HSE06 gives Ga_In in Ag2InAlTe4 in I-4 (1 in every 5 substituted) a calculated widest gap near the Fermi level of 1.570 eV and a calculated gap between filled and empty levels of 1.570 eV.

PBEsol+D3 gives Ge_In in Mg2InPN4 in Pmn21 (1 in every 8 substituted) a calculated widest gap near the Fermi level of 1.419 eV and a calculated gap between filled and empty levels of 0.000 eV.